DFT results

Compound  Case  Functional  Remark  Result
amorphous In-Ga-Zn oxide (In:Ga:Zn = 2:1:3)  Zn atom (bonded to 4 O at 1.98 to 2.08 Å), defect-free, quenched sample 1  r²SCAN with semicore states  such values missed their lab check; a learned potential made the glass  ⁶⁷Zn quadrupole coupling constant (C_Q) 18.0 MHz
the aqueous equilibrium [Zn(C2H3O2)(H2O)5]⁺ + C2H3O2⁻ ⇌ [Zn(C2H3O2)2(H2O)4] + H2O  ligand, in any protonation state: acetate  ωB97M-V/SMD//B3LYP-D4 with 12 explicit outer waters plus a DLPNO-CCSD(T) correction found without them  the same calculation in ωB97M-V/SMD missed its lab check; the method's mean absolute error on like measurements is 2.3 log units  binding constant expressed as log10 K at 25 °C 1.8